Simulation summary

Within PBEsol, Si: the Si(001) surface with 1 C, 2 O and 3 H added, structure ae08a0 is found to have an E − E$_{initial}$ of 0.37 eV.